Simulation summary

crystal  system  method  remark  result
interstitial oxygen in amorphous indium gallium oxide (In:Ga = 2:1)  site with a peroxide configuration at q = 0, O–Ga = 1.86 Å and O–In = 2.17 Å on one O, O–In = 2.22 and 2.52 Å on the other, EF at the CBM, referenced to ½O2  r²SCAN  a learned potential made the glass; not checked against measurements, and a related check on crystals missed; one site in one model  formation energy (charge 0) 0.86 eV
SiH3SiH2SiH2 adsorbed on Co/Si-terminated CoSi(100)  -  r2SCAN+rVV10//rev-vdW-DF2  the same calculation in rev-vdW-DF2 missed its lab check; an adsorbate has partly split; some starts fell apart, so it may be short-lived; the slab's lower magnetic state isn't used  formation energy (against SiH4(g) and H2(g)) -3.95 eV
CH3C(CH)CH adsorbed on Mo(110)  -  RPBE//rev-vdW-DF2  the same calculation in rev-vdW-DF2 missed its lab check  formation energy (against CH4(g) and H2(g)) 3.53 eV
chlorine-on-oxygen substitutional defect in amorphous indium-gallium-zinc oxide (In:Ga:Zn molar ratio of 10:1:1)  at an O site originally bonded to In at 2.08 Å, Zn at 2.09 Å, In at 2.11 Å, In at 2.52 Å, Fermi level at the conduction band minimum, against ½Cl2 and ½O2  DD-PBE0  a learned potential made the glass; not checked against measurements; one site in one model; may include the glass's own relaxation; includes a lasting rearrangement of the glass  formation energy (charge -1) 3.54 eV
CCHC(CHC)CHC adsorbed on Co(0001)  -  RPBE//rev-vdW-DF2  the same calculation in rev-vdW-DF2 missed its lab check  formation energy (against CH4(g) and H2(g)) 11.16 eV
Al(CH3CH(CH2)CH3)F adsorbed on Al-terminated γ-TiAl(110)  -  RPBE//rev-vdW-DF2  the same calculation in rev-vdW-DF2 missed its lab check  formation energy (against Al(s), CH4(g), HF(g) and H2(g)) 1.04 eV
BC adsorbed on Si-terminated NbSi2(10-12)  -  rev-vdW-DF2  this method missed its lab check  formation energy (against BH3(g), CH4(g) and H2(g)) 0.18 eV
atomic B adsorbed on Si-terminated MnP-type RhSi(011) (axes b < a < c)  -  rev-vdW-DF2  this method missed its lab check  formation energy (against BH3(g) and H2(g)) 0.12 eV